1. monoclinic iron palladium chloride (FePdCl$_{6}$) (C2/c): r²SCAN+U+rVV10 electron mass within layers 11 m_e, electron density of states mass 11 m_e, effective density of conduction states at 300 K 9.1e+20 per cm³, distance to the next conduction band of its spin 0.00 eV, hole mass 23 m_e, hole mass within layers 24 m_e
2. monoclinic bismuth rhodium chloride (BiRhCl$_{6}$) (C2): r²SCAN+rVV10 electron mass within layers 2.8 m_e, electron density of states mass 2.3 m_e, effective density of conduction states at 300 K 8.8e+19 per cm³, distance to the next conduction band 0.21 eV, hole mass 3.1 m_e, hole mass within layers 3.7 m_e
3. orthorhombic Ti$_{2}$N$_{2}$BrCl (Pmm2): r²SCAN+rVV10 electron mass within layers 0.30 m_e, electron density of states mass 1.3 m_e, effective density of conduction states at 300 K 3.9e+19 per cm³, distance to the next conduction band 1.15 eV, hole mass 0.38 m_e, hole mass within layers 0.26 m_e
4. monoclinic C$_{12}$H$_{14}$CdCl$_{4}$N$_{2}$ (P2$_{1}$/c): r²SCAN+rVV10 electron mass within layers 5.7 m_e, electron density of states mass 8.4 m_e, effective density of conduction states at 300 K 6.1e+20 per cm³, distance to the next conduction band 0.00 eV, hole mass 20 m_e, hole mass within layers 18 m_e
5. C8H6FKO3 (P21/c): r²SCAN+rVV10 electron mass within layers 2.2 m_e, electron density of states mass 2.8 m_e, effective density of conduction states at 300 K 1.2e+20 per cm³, distance to the next conduction band 0.13 eV, hole mass 14 m_e, hole mass within layers 9.1 m_e
6. C4H3N3O4Zn (Pca21): r²SCAN+rVV10 electron mass within layers 21 m_e, electron density of states mass 15 m_e, effective density of conduction states at 300 K 1.4e+21 per cm³, distance to the next conduction band 0.00 eV, hole mass 6.2 m_e, hole mass within layers 4.4 m_e
7. monoclinic magnesium manganese chromium oxide (MgMn$_{4}$Cr$_{2}$O$_{12}$) (C2): r²SCAN+U+rVV10 electron mass within layers 3.0 m_e, electron density of states mass 3.8 m_e, effective density of conduction states at 300 K 1.9e+20 per cm³, distance to the next conduction band of its spin 0.00 eV, distance to the conduction bottom of the other spin 0.86 eV, hole mass 6.3 m_e
8. orthorhombic YI$_{2}$F (Immm): r²SCAN+rVV10 electron mass within layers 0.53 m_e, electron density of states mass 1.1 m_e, effective density of conduction states at 300 K 2.9e+19 per cm³, distance to the next conduction band 1.53 eV, hole mass 1.2 m_e, hole mass within layers 0.89 m_e
9. LuPSe4 (P-1): r²SCAN+rVV10 electron mass within layers 0.53 m_e, electron density of states mass 1.2 m_e, effective density of conduction states at 300 K 3.3e+19 per cm³, distance to the next conduction band 0.66 eV, hole mass 1.4 m_e, hole mass within layers 1.3 m_e
10. orthorhombic PuI$_{2}$Cl (Immm): r²SCAN+rVV10 electron mass within layers 4.3 m_e, electron density of states mass 10 m_e, effective density of conduction states at 300 K 8e+20 per cm³, distance to the next conduction band of its spin 0.00 eV, distance to the conduction bottom of the other spin 1.69 eV, hole mass 11 m_e
11. orthorhombic TlGaOS (Pca2$_{1}$): r²SCAN+rVV10 electron mass within layers 0.37 m_e, electron density of states mass 1.4 m_e, effective density of conduction states at 300 K 4.1e+19 per cm³, distance to the next conduction band 0.67 eV, hole mass 0.89 m_e, hole mass within layers 0.60 m_e
12. KC6HO4Cl2·2H2O (P21/c): r²SCAN+rVV10 electron mass within layers 1.8 m_e, electron density of states mass 8.5 m_e, effective density of conduction states at 300 K 6.2e+20 per cm³, distance to the next conduction band 0.00 eV, hole mass 5.1 m_e, hole mass within layers 3.6 m_e